Calculated properties

Rb2Au2SeS [Amm2]
functional: DFT-r2SCAN
max. Γ phonon freq. (computed cell): 321.8 cm-1
energy relative to the composition-weighted average of RbAuS and RbAuSe in their Cmcm forms: 2.087 meV per atom

Ca$_{2}$BrF$_{3}$ [Pn-3m]
functional: DFT-r2SCAN
max. Γ phonon freq. (computed cell): 378.5 cm-1

Sn$_{2}$TeSe$_{6}$ [P-31m]
functional: PBEsol+D3(BJ)
max. Γ phonon freq. (computed cell): 242.6 cm-1

NiO [R-3m], -1.5% uniaxial strain along [11-20]
functional: rigid-ion Morse (force field)
max. Γ phonon freq. (computed cell): 728.7 cm-1
ΔE vs. the undeformed cell: 1.973 meV per atom
applied uniaxial stress (σ > 0 for tension): -4.593 GPa

SrPbBr2Cl2 [P-4m2]
functional: DFT-PBEsol
max. Γ phonon freq. (computed cell): 162.8 cm-1

Cu$_{3}$AlGa$_{2}$S$_{6}$ [C2/m]
functional: DFT-HSE06
max. Γ phonon freq. (computed cell): 436.3 cm-1
energy relative to the composition-weighted average of CuGaS$_{2}$ and CuAlS$_{2}$ in their R-3m forms: 1.200 meV per atom

Zn$_{2}$SnTe$_{3}$Se [Cm]
functional: DFT-r2SCAN
max. Γ phonon freq. (computed cell): 210.7 cm-1
energy relative to the composition-weighted average of Zn$_{2}$SnSe$_{4}$ and Zn$_{2}$SnTe$_{4}$ in their P-42m forms: 11.89 meV per atom

CaTiO$_{3}$ [R3c]
functional: DFT-r2SCAN
max. Γ phonon freq. (computed cell): 830.4 cm-1

ordered CdTe$_{0.25}$S$_{0.75}$ [P-43m]
functional: DFT-PBEsol
max. Γ phonon freq. (computed cell): 263.8 cm-1
energy relative to the composition-weighted average of CdTe and CdS in their F-43m forms: 30.81 meV per atom

Sr4PbTe5 [I4/m]
functional: DFT-PBEsol
max. Γ phonon freq. (computed cell): 130.5 cm-1

HgPb3S2Te2 [Cm]
functional: DFT-r2SCAN
max. Γ phonon freq. (computed cell): 237.8 cm-1

GeS$_{2}$ [P4$_{2}$/mnm]
functional: DFT-PBEsol
max. Γ phonon freq. (computed cell): 374.9 cm-1